We ran LAK with a full core hole on r²SCAN geometries on the mean spectrum of 8 random O atoms in amorphous In-Ga oxide (In:Ga = 1:5) (defect-free, quenched sample 1, 1 eV broadening, energy scale calibrated to ZnO's measured peak) (remark: such values missed their lab check; a learned potential made the glass) and found that its O K-edge XANES onset energy at σ = 0.25 Mb is 532.58 eV, its centroid energy of the O K-edge absorption spectrum between 528 and 548 eV is 538.91 eV, its energy of the 1st of 2 peaks in the oxygen K-edge X-ray absorption spectrum is 534.7 eV and its O K-edge absorption peak energy (2nd of 2 peaks) is 538.8 eV. We ran RPBE on Sn at the (10-13)[1-210] symmetric tilt grain boundary in hcp Ru (one solute atom per 0.67 nm²) (remark: only its sign in r2SCAN was checked against measurements) and found that its ΔW_sep per solute atom (Rice-Wang), solute at the most stable site of either fracture surface, negative for embrittlement is -1.94 eV. When layered hexagonal (held flat) ZnO with Li on 4.17% of the cation sites and Sc on 4.17% of the cation sites (stress-free, one quasi-random Zn44Li2Sc2O48 cell) is calculated with r²SCAN+rVV10, the mean Zn charge state from Bader partitioning, positive for electron loss is 1.31 e, the mean Li charge state from Bader partitioning, positive for electron loss is 0.90 e, the mean Sc charge state from Bader partitioning, positive for electron loss is 2.04 e and the mean O charge state from Bader partitioning, positive for electron loss is -1.32 e. We ran PBEsol on the band of the bend of OH bonded to Ga (the higher in wavenumber of 2 such; one mode per cell) at the reacting site before the step O-H* + HfCl4 → O-HfCl3* + HCl on amorphous InGaZnO4 with 6.9 OH/nm² (simulation cell of 1.2 nm²) (remark: not checked against measurements; one small patch, and a learned potential made the glass) and found that its IR band intensity per simulation cell (electric field along the surface normal) is 20 km/mol. When the reaction Sc(Me-amd)Cp2* → Sc(cyclo[CCHCHCHCH])(Me-amd)(Cp)* + H* on Al/Sc-terminated Al3Sc(111) precovered with 3.4 C2H5 per nm² (2.03 nm² cell, Me-amd: N,N'-dimethylacetamidinate) is calculated with harmonic transition-state theory on RPBE//rev-vdW-DF2 (remark: may be too fast, as any rise to the separated fragments isn't counted; the reactant is unbound in this method, so this means little), the log10 of the rate constant of the forward reaction in s⁻¹ at 200 °C is -7.2, the log10 of the rate constant of the forward reaction in s⁻¹ at 300 °C is -3.5 and the log10 of the rate constant of the forward reaction in s⁻¹ at 400 °C is -0.9. We ran BEEF-vdW + harmonic transition-state theory on rescaled rev-vdW-DF2 geometries and vibrations on inward diffusion of B at the Si-terminated NiSi2(111) surface (2.0 B atoms/nm², from its most stable site up to 2.58 Å deep to that 2.58 to 5.16 Å deep) (remark: not checked against measurements; a host atom moved far off its site; metastable, as a structure with a displaced host atom lies lower; a lower minimum on the outer side makes the barrier from there higher; the saddle leads to a state with a displaced host atom) and found that its rate constant at 200 °C expressed as log₁₀(k/s⁻¹) is 4.2, its rate constant at 300 °C expressed as log₁₀(k/s⁻¹) is 5.7 and its rate constant at 400 °C expressed as log₁₀(k/s⁻¹) is 6.8. When a Cl atom (bonded to Al, and to 2 Hf of the surface; Cl-Al 2.39 Å, Cl-surface Hf 2.53 to 2.80 Å) of intact adsorbed AlCl3 on pristine monoclinic HfO2(001) (adsorption density 0.95 nm⁻²) is calculated with PBEsol ΔSCF on r²SCAN+rVV10 geometries (remark: its lab check passed, but had no case like this; the surface is metastable, as it has a lower form; at best metastable, as a reacted form is lower), the EB(Cl 2p3/2) (adsorbate-free surface E_vac = 0, calibrated to one experimental line) is 204.79 eV. We ran rev-vdW-DF2 on an ordered monolayer of the phosphonic acid C4H11O3P (R-PO(OH)2 → RPO3H* + ½ H2, R = butyl) on bare (110)-oriented niobium surface (4.34 × 10¹⁴ molecules/cm², 1 per cell) (remark: this kind of calculation missed its lab check; such tilts were far too large) and found that its chain tilt angle from the surface normal is 37 degrees. We ran r²SCAN on an O atom (bonded to 2 In and 2 Zn; 3.31 Å from the defect) at interstitial H (charge -1; as a hydroxyl; nearest metals Zn at 2.4 Å, Zn at 2.5 Å, Zn at 2.7 Å, Zn at 2.8 Å and In at 2.8 Å) in indium zinc oxide (amorphous, 1 In per 5 Zn) (remark: not checked against measurements; a learned potential made the glass; it may ionize in a larger cell; metals trap two of the electrons, and in HSE06 such forms are almost never as stable as charge +1; includes a lasting rearrangement of the glass; without the cell's charged background, about 0.2 eV higher per unit of positive charge; with the core hole its sign may differ) and found that its initial-state oxygen 1s core-electron binding energy minus its mean value in the film without defects is 0.09 eV and its initial-state oxygen 1s core-electron binding energy minus that of the same atom without the defect is -0.13 eV. We ran r²SCAN on one fluorine atom introduced into the amorphous W4N structure (individual cell, highest-lying saddle on the easiest path for long-range transport, W at 2.03, 2.05, 2.38 Å, zero-point vibrational energy omitted) (remark: not checked against measurements; for H in metallic glasses such barriers are mostly above the measured ones; a learned potential made the glass) and found that its permeation activation energy (per atom, referenced to gas-phase F2) is 0.06 eV. We ran optB88-vdW//rev-vdW-DF2 on the surface reaction Co(CH3C(O)CC(CH3)O)_ads → Co_ads + CH3C(O)CC(CH3)O_ads on Co/Si-terminated CoSi2(110) (remark: this method puts whole depositions too far uphill; the surface itself rearranges) and found that its energy change of the surface reaction, each species adsorbed on its own is -0.57 eV. When OH⁻ attack on Si(OH)3-F in water leading to Si–F cleavage (associative attack at 1 molar etchant, with 6 more water molecules included explicitly) is calculated with LC-ωPBE-D3(BJ)/SMD//B3LYP-D4 (remark: this method missed its lab check), the relative Gibbs energy of the pre-reactive complex (25 °C, separated reactants as zero) is -29.1 kJ mol⁻¹, the Gibbs free energy of the first transition state (Si-O bond formation and H transfer) relative to the separated reactants at 25 °C is 32.3 kJ mol⁻¹, the Gibbs free energy of the intermediate (adduct) relative to the separated reactants at 25 °C is -20.0 kJ mol⁻¹, the ΔG_TS2 relative to the free reactants (Si-F breaking, T = 25 °C) is 1.2 kJ mol⁻¹ and the free energy of the product complex with respect to the isolated reactants at 25 °C is -43.1 kJ mol⁻¹. We ran r²SCAN with HSE06 band edges on Pt_i in zinc-blende aluminium phosphide (space group F-43m) (remark: a lower state may be missing) and found that its minimum stable charge state is 0.00 e. When a Ga dangling bond (backed by three N) near the interface of Al2SiO5 on GaN(0001) (0.9 Å into the GaN from interface 1, the Ga face, (0001), of GaN against Al2SiO5, total charge 0, reaction: among the atoms of Ga• + H2, a step that breaks H-H and forms Ga-H) is calculated with r²SCAN+rVV10 (remark: one path at one site in one model; not checked against measurements), the energy of the initial state with respect to the neutral dangling bond plus free H2 is 0.92 eV. We ran DD-r²SCAN on the As_Si–P_C pair in 4H-silicon carbide (space group P63mc) (on the hexagonal site of C and the quasi-cubic site of Si, magnetic moment 0 μB at charge +2 and 1 μB at charge +1, metastable configuration at charge +2) (remark: the same atoms are lower as another defect; one charge is never the lowest (negative U); the pair isn't bound at some charges) and found that its mass-weighted atomic displacement between the relaxed +2 and +1 charge states is 2.27 amu^½ Å and its largest atomic displacement between the +2 and +1 charge states is 0.23 angstrom. We ran HSE06 on r²SCAN geometries on an O atom (bonded to 3 In at 2.11 to 2.19 Å) (the lower in coupling of 2 such) in In2O3 with an amorphous structure (quenched, defect-free, sample ID 7) (remark: such values missed their lab check; a learned potential made the glass; the sign means little, as η is near 1) and found that its ¹⁷O quadrupole coupling constant (C_Q) is 2.09 MHz.